Calculated properties

## ScAlO3 in R3c, (11-20) surface, 10.1 Å film
PBEsol results
ionization energy: 6.67 eV

## α-PbO2-type germanium dioxide
r2SCAN results
lattice constant a: 4.318 Å
lattice constant b: 5.332 Å
lattice constant c: 4.780 Å
density: 6.315 g/cm³
mean distance to the nearest neighbour: 1.869 Å
shortest distance between two atoms: 1.869 Å
measured: GeO2 (phase not stated): density = 4.228 g/cm³ (given as specific gravity)

## monoclinic HfZrGe<sub>2</sub>Si<sub>2</sub>N<sub>8</sub> in Pm, monoclinic
PBE results
density: 5.146 g/cm³
mean distance to the nearest neighbour: 1.830 Å
lattice constant a: 8.219 Å
lattice constant b: 3.147 Å
lattice constant c: 8.255 Å
β of the conventional cell: 118.2 °

## HfMoAs4 in Cm, (010) surface, 5.0 Å film
optB88-vdW results
remark: doubtful: it includes the strain energy of another functional's geometry
surface energy: 1.59 J/m²

## orthorhombic ordered Ta<sub>0.5</sub>Nb<sub>0.5</sub>N in Imm2, orthorhombic, neutral vacant Ta site, 36-atom supercell, referenced to the pure elements
PBEsol results
formation energy: 4.06 eV

## orthorhombic TiIrSi<sub>2</sub> (010) surface in Pmc2<sub>1</sub>, orthorhombic, film thickness 9.3 Å
PBEsol results
surface energy: 1.85 J/m²

## MoP in P63/mmc, (10-10) surface, 8.3 Å film
PBEsol results
mean distance to the nearest neighbour: 2.373 Å
distance between the film's outermost nuclei: 7.444 Å
shortest distance between two atoms: 2.305 Å

## monoclinic AgSbBr<sub>4</sub> in P2/m, monoclinic, two-dimensional (2D) nanosheet, 3-layer slab
SCAN results
electron affinity: 4.73 eV